According to ωB97X-D3(BJ), gaseous In(SH)2 (name: bis(sulfanyl)indium) has a centre-to-ligand In–S distance of 2.399 Å and a S–In–S valence angle of 115 °.